Simulation summary

With PET-MAD-S 1.6 (machine-learned potential), we obtain for SnSi5Ge6 [C2] an enthalpy of formation of 0.0 eV per atom.

Calculations on caesium lithium sulphate (CsLiSO4) [P63, #173] with PBEsol+D3 yield an enthalpy of formation of -2.0 eV per atom.

Calculations on ordered Sr0.75Ca0.25Se [Cmmm, #65] with r2SCAN (remark: doubtful: it includes the strain energy of another functional's geometry) yield an enthalpy of formation of -2.4 eV per atom.

Calculations on In6AlP4As3 [R3m] with WC yield an enthalpy of formation of -0.2 eV per atom.

With PBEsol, we obtain for ordered MgSe0.75Te0.25 [Cm, #8] an enthalpy of formation of -1.1 eV per atom.

Calculations on PtNiSi2 [Pmn21, #31] with WC (remark: doubtful: it includes the strain energy of another functional's geometry) yield an enthalpy of formation of -0.6 eV per atom.

Calculations on lead scandium niobate (Pb2ScNbO6) [P4/mmm, #123] with PBE yield an enthalpy of formation of -2.3 eV per atom.

With PET-MAD-S 1.6 (machine-learned potential), we obtain for Pb4As [I4/mmm, #139] an enthalpy of formation of 0.1 eV per atom.

Calculations on TiTaRu2 [P4/mmm, #123] with PBE (remark: doubtful: it includes the strain energy of another functional's geometry) yield an enthalpy of formation of -0.5 eV per atom.

Calculations on TiNbRu4Al2 [R-3m, #166] with PBE yield an enthalpy of formation of -0.7 eV per atom.

With r2SCAN, we obtain for ordered GeSTe0.5Se0.5 [P3m1, #156] (remark: doubtful: it includes the strain energy of another functional's geometry) an enthalpy of formation of -0.1 eV per atom.

With PBEsol, we obtain for Zr3Nb2O10 [C2/m] an enthalpy of formation of -3.1 eV per atom.

With optB88-vdW, we obtain for Ge2Ga2Te5 [Cm, #8] an enthalpy of formation of -0.1 eV per atom.

Calculations on NbWSe4 [P-6m2, #187] with PBE+D3(BJ) yield an enthalpy of formation of -0.7 eV per atom.

Calculations on CuSnO2 [P4mm, #99] with r2SCAN (remark: doubtful: it includes the strain energy of another functional's geometry) yield an enthalpy of formation of -0.9 eV per atom.

With PBE, we obtain for NbWSSe3 [P3m1, #156] (remark: doubtful: it includes the strain energy of another functional's geometry) an enthalpy of formation of -0.7 eV per atom.